First-principles data

Within RPBE//rev-vdW-DF2, the reaction Al(iPr-amd)I2* → Al(iPr-amd)I* + I* on Al/Co-terminated CoAl(110) (iPr-amd: N,N'-diisopropylacetamidinate) (remark: this method puts whole depositions too far uphill; an adsorbate has partly split; a bond is so stretched that an adsorbate may be little more than its pieces) is found to have a ΔE_rxn (species adsorbed separately) of -0.50 eV.

Within rev-vdW-DF2, the reaction Ti(N(CH3)2)3Cp(g) + Si2H6(g) → TiSi2(s) + 3 CH3NCH2(g) + 5/2 C2H4(g) + 2 H2(g) (remark: this method missed its lab check, putting depositions too far uphill) is found to have a reaction energy from total electronic energies of 3.65 eV, a Gibbs free energy of reaction at 200 °C and 1 bar partial pressure of each gas of -0.45 eV, a Gibbs free energy of reaction at 300 °C and 1 bar partial pressure of each gas of -1.24 eV and a Gibbs free energy of reaction at 400 °C and 1 bar partial pressure of each gas of -2.03 eV.

Within r²SCAN, CsCl-type RuAl(110) surface with an annealed, randomly deposited O coverage of 15.9 nm⁻² (mean value from 2 model surfaces, 101 Å² per periodic surface cell) is found to have a mean interatomic distance of bonded Al–O pairs linking added atoms and substrate of 1.79 Å and a mean interatomic distance of bonded Ru–O pairs linking added atoms and substrate of 2.13 Å.

The reaction PH3(g) → PH2* + H* (dissociative adsorption; PH2 goes to the Si atom and H to the Sn atom) at the two atoms of one dimer (bare Si and bare Sn) on 2×1-reconstructed clean Si(001) (2.36 nm² supercell) was studied in transition-state theory on HSE06-D3(BJ)//r2SCAN+rVV10 (remark: r2SCAN+rVV10 missed its lab check on barriers), where its log10(k/s⁻¹) from the adsorbed state at 1000 °C equals 7.9.

Within HISS, an O vacancy with 2 N replacing 2 neighboring O near the a-SiO2/a-InGaZnO4 interface (model 2) (0.5 Å into the a-InGaZnO4 from interface 2) (remark: one site in one model; one charge is only metastable; the glass itself may hold the carrier; the defect moves or rebonds away from this site; includes a wider rearrangement of the stack; the same calculation in HSE06 missed its lab check) is found to have a (0/-2) charge transition level above the a-InGaZnO4 VBM of 4.06 eV.

Within HSE06-D3(BJ)//r2SCAN+rVV10, the etch step (*Ge)2GeBr2 + HF(g) → (*Ge)GeBr2F + *GeH (HF breaking the Ge-Ge back bond; once the site has reacted with 1 Br2) on Ge(100)-(2×1), with one Br on each dimer atom (1.28 nm² cell) (remark: r2SCAN+rVV10 missed its lab check on barriers; a barrierless path may exist; a higher saddle may lie on the way; includes the strain of a crowded layer; other bonds change too; the saddle covers only a later part of the step) is found to have an intrinsic activation barrier (referenced to the adsorbed reactants) of 1.11 eV, a saddle-point energy relative to the separated-reactant asymptote of 0.97 eV and an effective activation energy Ea,eff (greatest rise from any state to any later state) of 1.11 eV.

Within r2SCAN-D4/SMD//B3LYP-D4 with 12 explicit outer waters, the aqueous equilibrium [Ru(SO4)(H2O)5]⁺ + SO4²⁻ ⇌ [Ru(SO4)2(H2O)4]⁻ + H2O (ligand, in any protonation state: sulfate) (remark: the same calculation in ωB97M-V/SMD missed its lab check; the method's mean absolute error on like measurements is 1.9 log units; a structure keeps a stray imaginary mode) is found to have a log K for binding at 25 °C of 4.8.

Within GGA-PBEsol, volume diffusion of Ge in fcc Al (remark: the same calculation in r2SCAN missed its lab check) is found to have an E(substitutional Ge) − E(most stable Ge state there) of 0.00 eV and a ΔE(Ge_Al–V_Al) vs. the lowest-energy Ge configuration there of 0.65 eV.